First-principles data

The H–Cl complex (H_i–Cl_O) in α-Al2O3 (charge 0, atom: Al with 1 H at 1.54 Å, 4 O at 1.79 to 2.30 Å and 1 Cl at 2.38 Å, 1.5 Å from the defect) was studied in r2SCAN ΔSCF (remark: such values missed their lab check, which had only other elements), where its Al 2p binding energy shift with respect to the pristine bulk equals -0.28 eV, its Al 2p BE shift due to initial-state effects, relative to the perfect lattice equals -0.02 eV and its final-state term of the Al 2p CLS (referenced to the defect-free bulk) equals -0.26 eV.